Calculated properties

DFT-PBE gives ilmenite (FeTiO3) (+2.4% (0001) biaxial strain, out-of-plane dimension fixed) a density of states within about 0.2 eV of the Fermi energy of 0.482 states/eV per atom, a spin polarization near the Fermi level of -100 %, a maximum local spin moment of 3.603 Bohr magnetons, an elastic strain energy of 15.84 meV/atom and a direction-averaged in-plane stress σ_ip (positive for tension) of 9.906 GPa. In experiments on unstrained FeTiO3 (R-3), the ordered moment is 4 μB (for Fe, approximate, neutron diffraction).
DFT-PBEsol predicts that PdPb2 (I4/mcm) (at 1.5 GPa) has a density of states within about 0.2 eV of the Fermi energy of 0.481 states/eV per atom and a T_m of 842.9 K. Measurements on PdPb2 (I4/mcm) at ambient pressure find a melting point of 454 °C.